Computed values

BrH<sub>2</sub>O<sub>2</sub>Sc (space group Pcca, orthorhombic) by r2SCAN+rVV10 => net magnetic moment 0.00 μB/atom
CsLiS<sub>4</sub>W (space group I-4, tetragonal) by HSE06 => theoretical band gap 2.82 eV